| formula | space group | system | theory | remark | result |
|---|---|---|---|---|---|
| tetragonal LiCs₂SbBr₆ | P4/mmm | - | PBEsol | - | lattice constant a 5.502 Å; lattice constant c 11.35 Å; density 4.222 g/cm³; mean distance to the nearest neighbour 2.909 Å |
| CuTe | - | ultrathin sheet, biaxial strain ε∥ = +1% | PBEsol | without LO-TO splitting | highest zone-center phonon frequency 211 cm⁻¹ |
| rhombohedral ordered Hf₀.₅Zr₀.₅ | R-3m | at a pressure of 3 GPa | PET-OMat-S (machine-learned potential) | - | volume 22 Å³ per atom |
| monoclinic AlGaO₃ | Cm | +1% (001) biaxial strain | PBEsol | - | energy relative to the unstrained cell 1.996 meV/atom; mean in-plane stress, positive in tension 3.518 GPa |
| ZnMgAsCl | - | ultrathin sheet, biaxial strain ε∥ = +1% | PBE | doubtful | electron affinity 4.0 eV |
| tetragonal MoW₂HfN₂ | P4mm | - | SevenNet-0 (machine-learned potential) | - | lowest optical phonon at the zone centre (negative if imaginary) 78.69 cm⁻¹ |
| Pd2MgNiO4 | C2/m | - | PBEsol | - | net magnetic moment 0.0 μB per atom |
| monoclinic Ta₅ZrC₆ | P2/m | -3% biaxial strain in (001), no Poisson relaxation | PBEsol | - | density of states within about 0.4 eV of the Fermi level 0.299 states/eV per atom; energy relative to the unstrained cell 52.41 meV/atom; mean in-plane stress, positive in tension -26.69 GPa |